First-principles data

Compound & Space group & Case & Method & Remark & Specific surface energy [J/m²] \\
\hline
Ga$_{2}$AsSb(11$\bar{2}$0) & P3m1 & t$_{film}$ = 6.3 Å & DFT (PBE) & - & 0.41 \\
KLiNb$_{2}$Se$_{4}$(11$\bar{2}$0) & P$\bar{3}$m1 & t$_{film}$ = 8.8 Å & PET-OMat-S (machine-learned potential) & - & 0.82 \\
Ca2Ag7 & Cmcm & (001) surface, 21.4 Å film & PET-OMat-S (machine-learned potential) & - & 0.69 \\
Hf$_{3}$C$_{2}$N(001) & I4/mmm & t$_{film}$ = 20.6 Å & AM05 & - & 2.04 \\
Cd4SSeTe2(010) & #8 & film thickness 4.4 Å & MACE-MPA-0+D3(BJ) (machine-learned potential) & - & 0.32 \\
CaF2-type CoSi$_{2}$(111) & - & t$_{film}$ = 15.3 Å & DFT-LDA & - & 1.80 \\
tetragonal TiH$_{2}$(101) & - & t$_{film}$ = 7.6 Å & DFT (PBE) & - & 1.27 \\
ferroelectric LiNbO3 & R3c & (11-20) surface, 7.7 Å film & SevenNet-0 (machine-learned potential) & - & 0.95 \\
alpha-ZnCl$_{2}$(110) & - & t$_{film}$ = 8.3 Å & SevenNet-l3i5 (machine-learned potential) & - & 0.21 \\
BiCuSeO(100) & P4/nmm & t$_{film}$ = 4.0 Å & PBE+U & doubtful: it includes the strain energy of another functional's geometry & 0.35 \\
CuGaS2 & P3m1 & (11-20) surface, 3.7 Å film & DFT (PBEsol) & - & 0.30 \\
Sc$_{4}$AlN$_{5}$(100) & C2/m & t$_{film}$ = 18.2 Å & PET-OMat-S (machine-learned potential) & - & 3.04 \\
TiPtSiGe(100) & Pmn2$_{1}$ & t$_{film}$ = 3.7 Å & DFT (r2SCAN) & doubtful: it includes the strain energy of another functional's geometry & 1.36 \\
CsRbSnF6 & P3m1 & (11-20) surface, 12.4 Å film & DFT (PBEsol) & - & 0.25 \\
Pb3S2Se & I4/mmm & (110) surface, 9.0 Å film & DFT-LDA & doubtful: it includes the strain energy of another functional's geometry & 0.39 \\
Ge$_{2}$BiSbTe$_{5}$(010) & Cm & t$_{film}$ = 6.0 Å & MACE-MPA-0 (machine-learned potential) & - & 0.08 \\